Calculated properties

Task: estimate the HISS result for an oxygen vacancy close to the interface between amorphous Al₂O₃ and (2̄01) β-Ga₂O₃ (1.1 Å into the β-Ga2O3 from interface 1, at a site bonded to 3 Ga) (remark: one site in one model; not converged with the cell's size; the same calculation in HSE06 missed its lab check).
Answer: effective correlation energy U (charge +1) -0.83 eV